Calculated properties

Formula & Symmetry & Case & Functional & Remark & ΔE$_{sub}$ [eV] \\
\hline
cubic calcium metasilicate perovskite & - & $\mathrm{Co_{Ca}}$, substituted fraction x = 1/7 & r2SCAN+rVV10 & doubtful: the cell's symmetry or starting geometry may have kept it from a lower structure & 6.84 \\
orthorhombic GeSi$_{5}$ & Pmn2$_{1}$ & $\mathrm{Ga_{Ge}}$, substituted fraction x = 1/4 & r2SCAN+rVV10 & - & 0.64 \\
monoclinic HfZr$_{4}$TiN$_{6}$ & Pm & $\mathrm{O_{N}}$ (next to 2 Ti and 4 Zr), substituted fraction x = 1/12 & PBEsol & - & -1.56 \\
monoclinic ordered W$_{0.6}$Mo$_{0.4}$S$_{1.4}$Se$_{0.6}$ & Cm & $\mathrm{N_{S}}$ (site 5 of 7), substituted fraction x = 1/14 & HSE06+D3(BJ) & doubtful: it includes the strain energy of another functional's geometry & 2.11 \\